First-principles data

Calculations on Sr3Al2SnO9 [P-3m1] with r²SCAN yield a density of states within about 0.4 eV of the Fermi level of 0.572 states/eV per atom.

Calculations on a neutral vanadium vacancy defect (site 3 of 7) in V15Co [Cmmm] (32-atom simulation cell) with HISS yield a density of states within about 0.4 eV of the Fermi level of 0.944 states/eV per atom.

Calculations on neutral antisite Ag on the Au sublattice in CaYAuAg [F-43m] (32-atom simulation cell) with HSE yield a density of states within about 0.4 eV of the Fermi level of 0.560 states/eV per atom.

With GGA-PBEsol, we obtain for Fe2AgS3 [P21/c] (remark: doubtful) a density of states within about 0.4 eV of the Fermi level of 0.629 states/eV per atom, a spin polarisation near the Fermi level of -6.78 % and a largest spin moment on one atom of 1.520 μB.

Calculations on substitutional W in Ni (nickel) (doped with 3.7% tungsten) with r²SCAN yield a density of states within about 0.4 eV of the Fermi level of 1.124 states/eV per atom, a spin polarisation near the Fermi level of -67.89 %, a net spin moment of the cell of 16.45 μB and a largest spin moment on one atom of 0.852 μB.

With r²SCAN, we obtain for a Ge atom occupying a Sb lattice site in CaCu2Sb2O4Se2 [C2/m] (site fraction 1/8) a density of states within about 0.4 eV of the Fermi level of 0.302 states/eV per atom.

With HSE, we obtain for ordered Sn0.1Ge0.9 [Imm2] a density of states within about 0.4 eV of the Fermi level of 0.012 states/eV per atom.

Calculations on SrPtZn [P-6m2] with GGA-PBEsol yield a density of states within about 0.4 eV of the Fermi level of 0.392 states/eV per atom.

With TM, we obtain for Mg5Ag6Al [C2/m] a density of states within about 0.4 eV of the Fermi level of 0.270 states/eV per atom.

With TM, we obtain for In2BiSe4 [Imma] a density of states within about 0.4 eV of the Fermi level of 0.263 states/eV per atom.

With r²SCAN, we obtain for MgMo2Si2 [P4/mbm] a density of states within about 0.4 eV of the Fermi level of 0.187 states/eV per atom.

Calculations on CaCo4P2 [P4_2/mnm] with SOGGA yield a density of states within about 0.4 eV of the Fermi level of 0.986 states/eV per atom.